DFT results

| Crystal | Symmetry | Method | Powder-averaged static SHG coefficient [pm/V] | max. static d_eff (all polarizations parallel) [pm/V] |
|---|---|---|---|---|
| CaMgTi2O6 | R3 | r2SCAN, static, by perturbation theory | 11.93 | 21.94 |
| InAlAs2 | R3m | r2SCAN, static, by perturbation theory | 47.58 | 83.91 |
| Mg4Hg3F12 | No. 146 | r2SCAN, static, by perturbation theory | 1.56 | 2.34 |
| LaAg2AlS4 | I-42m | r2SCAN, static, by perturbation theory | 10.11 | 13.81 |